First-principles data

La2Sn2O7 [Fd-3m, cubic], Fe-on-Sn substitution (Fe_Sn), 1 in 8
functional: HSE06
cell length a: 10.66 Å
average of the 6 shortest interatomic distances from the doping site: 1.988 Å
atomic volume change ΔΩ/Ω_0: -1.156 %

Y3Pd2 [P4/mbm]
functional: SevenNet-l3i5 (machine-learned potential)
heat of formation: -0.73 eV per atom